MoRuP2 (P6_3/mmc); r2SCAN; atomic volume: 14.3 Å3/atom
C12H14N4O4Zn (C2/c); r2SCAN+rVV10; shear modulus: 3.9 GPa; elastic modulus: 10.8 GPa; Poisson's coefficient ν: 0.40; density: 1.67 g/cm3; bulk modulus (K): 16.5 GPa; universal elastic anisotropy (A_U): 1.2
C2H2Cu3I2N3 (P2/c); r2SCAN+rVV10; energy above the hull (EAH): 155 meV atom⁻¹; cohesive energy E_c: 4.18 eV/atom; density: 4.33 g/cm3; E_form (SOC): -0.023 eV/atom
PdGeIrO6 (P-31c); r2SCAN; magnitude of e²qQ/h at the O site: 7.36 MHz; highest O NQR frequency: 2.11 MHz
Mg3AgAu2 (P4/mmm); r2SCAN (remark: metallic, and in good metals electrons carry most of the heat); electronic part of the thermal conductivity at 300 K derived from the electrical resistivity via the W–F law: 120 W/(m·K); B/G: 2.47; longitudinal sound velocity v_L: 3.79 km/s; shear wave velocity: 1.94 km/s; mean acoustic wave velocity: 2.18 km/s; Θ_D: 249 K; κ_L,min: 0.63 W/(m·K)
MgNiP2O7 (P-1); r2SCAN+U; 24 component of the elastic stiffness tensor in Voigt notation: -31.8 GPa; 25 component of the elastic stiffness tensor in Voigt notation: 0.3 GPa; 26 component of the elastic stiffness tensor in Voigt notation: -8.1 GPa; 34 component of the elastic stiffness tensor in Voigt notation: -48.2 GPa; 35 component of the elastic stiffness tensor in Voigt notation: 3.5 GPa; 36 component of the elastic stiffness tensor in Voigt notation: -14.1 GPa
La3BeTiS7 (P6_3); r2SCAN; average La Bader charge: 1.94 e; average Be Bader charge: 1.68 e; average Ti Bader charge: 1.66 e; average S Bader charge: -1.31 e
Ca3Cu4Si2 (C2/m); r2SCAN; occupation n_3d per Cu atom: 9.8; barycentre of the filled part of the Cu 3d band referenced to the Fermi energy: -3.25 eV; occupation n_3p per Si atom: 3.9; barycentre of the filled part of the Si 3p band referenced to the Fermi energy: -2.65 eV
Ca7H12I2 (P-6); r2SCAN; formation energy from the elements: -0.80 eV/atom
Rb3Ta(O2)4 (I-42m); r2SCAN; band-gap shift per unit pressure: 66.6 meV/GPa; calculated hydrostatic deformation potential of the gap (dE_g/dlnV): -2.21 eV; calculated derivative of the smallest direct gap with respect to ln V: -2.51 eV; bulk modulus (K): 33.1 GPa
FeTiF6 (Immm); r2SCAN+U shifted to the HSE06 gap; static index of refraction (electronic only): 1.60; high-frequency dielectric constant ε_∞: 2.57; refractive index at 589 nm: 1.84; double refraction at long wavelengths: 0.058; birefringence value (Δn) at λ = 589 nm: 0.218; direct absorption onset at α = 1 μm⁻¹: 2.24 eV
Sc3CuC2 (P6_3/mmc); r2SCAN; interband ε_2 at 0.5 eV: 1.6; interband ε_2 at 0.75 eV: 5.6; interband ε_2 at 1 eV: 24; interband ε_2 at 1.25 eV: 26; interband ε_2 at 1.5 eV: 38; interband ε_2 at 2 eV: 29